Calculated properties

Formula & System & Theory & Remark & Result \\
\hline
a-InGaZnO (In:Ga:Zn = 3:1:1) & O atom (bonded to 1 In and 2 Ga; 3.29 Å from the defect) at an O vacancy holding two H (charge 0; as two H on metals; the missing O was bonded to 2 In and 1 Ga; nearest metals In at 1.8 Å, Ga at 2.0 Å, In at 2.9 Å, Zn at 3.1 Å and In at 3.3 Å) & r2SCAN & such values missed their lab check; a learned potential made the glass; includes a lasting rearrangement of the glass & quadrupole coupling C_Q of ¹⁷O 4.81 MHz; field-gradient asymmetry η 0.26 \\
reaction Al(N(CH3)2)2(Cp)* → Al(N(CH3)2)2* + (Cp)* on Al/Cu-terminated θ-CuAl2(101) & - & r²SCAN+rVV10//rev-vdW-DF2 & the same calculation in rev-vdW-DF2 missed its lab check; the saddle has no imaginary mode on a rigid slab & energy of the transition state relative to the gas-phase reactant -2.32 eV \\
Ir(CH$_{2}$CHCH$_{2}$)* + O* → Ir* + CH$_{2}$CH(CH$_{2}$)O* on Ir(100) & - & rev-vdW-DF2 & this method puts whole depositions too far uphill & reaction energy (each species adsorbed separately) 0.22 eV \\
aluminium nitride (AlN) & O substitutional on N next to a Mg substitutional on Al, charge +1, spin 1/2, about Cs symmetry, nucleus: O with 3 Al at 1.89 to 1.93 Å and 1 Mg at 2.02 Å, part of the defect, 3.36 Å from the atom with the most spin & DD-PBE0 on HSE06 geometries & - & isotropic ¹⁷O hyperfine coupling a 1.12 MHz; axial ¹⁷O hyperfine coupling b (A∥ = a + 2b) -0.59 MHz; quadrupole coupling eQVzz/h of ¹⁷O 1.79 MHz; net spin on the atom (in its Voronoi cell) 0.002 electrons \\